compound & space group & method & plasma frequency [eV] & Fermi velocity v$_{F}$ (rms) [×10⁵ m/s] & ρ$_{0λ}$ product [×10⁻¹⁶ Ω m²] & minimum plasma energy ħω_p [eV] & Drude plasma energy (maximum over directions) [eV] & product of bulk resistivity and mean free path (ρ$_{0λ}$) along the optimal axis [×10⁻¹⁶ Ω m²] \\
\hline
monoclinic Ti-Cu-In compound Ti$_{4}$Cu$_{2}$In$_{5}$ & P2/m & r²SCAN & 2.13 & 2.81 & 31.9 & 1.48 & 2.84 & 19.8 \\